crystal; space group; system; method; remark; energy of substitution [eV]
δ-WN; P-6m2; Sr substituting for W, 1 in 18; vdW-DF2; doubtful: it includes the strain energy of another functional's geometry; -2.08
Ta2Zn3O8; C2/c; Au atom occupying a Zn lattice site (site 2 of 2), 1 in 6; DFT (LDA); doubtful: it includes the strain energy of another functional's geometry; 5.01
Pt9Sc2Y; P4/mmm; W atom occupying a Sc lattice site, 1 in 4; DFT-HSE06; doubtful: it includes the strain energy of another functional's geometry; 3.11
GaMg2; P-62m; Al atom occupying a Mg lattice site (next to 6 Ga and 6 Mg), 1 in 24; WC; doubtful: it includes the strain energy of another functional's geometry; 0.22
YRu2Ga2C; P4/mmm; Cu substituting for Ru, 1 in 8; DFT-r2SCAN; -; 1.52
Al8Cu2IrRu; C222; Zn atom occupying an Al lattice site (next to 11 Al, 2 Cu, 1 Ir and 1 Ru), 1 in 24; DFT-r2SCAN; -; 0.60
full-Heusler SnRu2Zr; -; Si atom occupying a Sn lattice site, 1 in 8; SevenNet-l3i5 (machine-learned potential); -; -0.05
wurtzite InN; P63mc; Co substituting for In, 1 in 18; DFT-PBEsol; -; 2.16
Rb3OI; Pm-3m; S atom occupying an I lattice site, 1 in 8; DFT-r2SCAN; -; 1.07
Ga2Te5; I4/m; Ag substituting for Ga, 1 in 8; SevenNet-0+D3(BJ) (machine-learned potential); -; 0.98
TaSr2N3; C2/c; As atom occupying a N lattice site (site 1 of 4), 1 in 12; SCAN; doubtful: it includes the strain energy of another functional's geometry; 1.85
InCdSbS; R3m; Ag atom occupying a Cd lattice site, 1 in 7; DFT-PBEsol; doubtful; 0.74
Nb2AlC MAX phase; P63/mmc; Au substituting for Nb, 1 in 16; BLYP; doubtful: it includes the strain energy of another functional's geometry; 2.65
CaAl2SiO6; Cc; Zn substituting for Al (4-fold site), 1 in 8; DFT-PBEsol; -; 6.27
ZnFeLa2O6; R-3; Sr atom occupying a La lattice site, 1 in 8; DFT-HSE06; doubtful: it includes the strain energy of another functional's geometry; 2.34
Mg9Si5; P63/m; Ge substituting for Si (site 2 of 3), 1 in 10; r2SCAN+SOC; -; -0.35